Calculated properties

PBE predicts that SnGe [Pmma] has a lattice constant a of 4.374 Å, a lattice constant b of 4.402 Å, a lattice constant c of 6.258 Å, a density of 5.273 g/cm³, a mean distance to the nearest neighbour of 2.636 Å and a shortest distance from Sn to its first shell of neighbours of 2.692 Å.
PBE predicts that Ta2NbCN2 [Pm, no. 6] has a lattice constant a of 5.223 Å, a lattice constant b of 2.936 Å, a lattice constant c of 5.301 Å, a density of 11.61 g/cm³ and a mean distance to the nearest neighbour of 2.100 Å.
PBE predicts that Hf2CSi [R-3m, no. 166] (under biaxial strain of -2% in the (0001) plane) has a lattice constant a of 3.231 Å, a lattice constant c of 20.32 Å, a density of 10.77 g/cm³, a mean distance to the nearest neighbour of 2.400 Å, a shortest distance from Si to its first shell of neighbours of 2.812 Å and a longest distance from Si to its first shell of neighbours of 2.812 Å.
PBE predicts that cuprostibite (dicopper antimonide) has a lattice constant a of 4.032 Å, a lattice constant c of 6.144 Å, a density of 8.272 g/cm³, a mean distance to the nearest neighbour of 2.616 Å, a shortest distance from Sb to its first shell of neighbours of 2.669 Å and a longest distance from Sb to its first shell of neighbours of 2.860 Å. In the lab, it shows a = 3.99, c = 6.09 Å (Cu2Sb type) and a density of 8.42 g/cm³ (cuprostibite, calculated from cell, natural mineral, X-ray).